Computed values

Formula, Case, Functional, Remark, Result
Al(CH3CH(CH3)O)I adsorbed on Al-terminated γ-TiAl(110), -, RPBE//rev-vdW-DF2, the same calculation in rev-vdW-DF2 missed its lab check, "energy of formation from Al(s), CH4(g), H2O(g), HI(g) and H2(g) -0.20 eV"
Al(Me-amd) adsorbed on Ru(10-15), "Me-amd: N,N'-dimethylacetamidinate", optB88-vdW//rev-vdW-DF2, the same calculation in rev-vdW-DF2 missed its lab check, "formation energy ΔEf with respect to solid aluminum and gaseous CH4, NH3 and H2 0.20 eV"